DFT results

Task: estimate the rev-vdW-DF2 result for rhombohedral C$_{4}$Cl$_{3}$CoO$_{4}$Ge [R3].
Answer: theoretical direct gap E$_{g}$,dir 2.970 eV